Bi6GeSe10 [R-3m], electrons; r2SCAN+SOC (remark: The undoped crystal's own electrons and holes change the coefficient by 10 μV/K or more up to 10¹⁸ per cm³ at 300 K, up to 10¹⁹ at 600 K and up to 10¹⁹ at 900 K, and the second set's often at heavier doping and lower temperature too. Those values hang on the gap, and on giving electrons and holes the same relaxation time. r2SCAN usually makes a gap too narrow. HSE06 gives these bands a gap of 0.18 eV); maximum S²σ/τ at 300 K for abs(S) ≥ 100 μV/K 1.4 ×10¹⁰ W/(m K² s); maximum S²σ/τ at 600 K for abs(S) ≥ 100 μV/K 5.0 ×10¹⁰ W/(m K² s)
Cu2CoF6 [Cc], at 300 K; r2SCAN+U; 4ph percentage of the scattering rate of heat-carrying modes 30; Wigner coherence term as a percentage of total κ<sub>L</sub> 42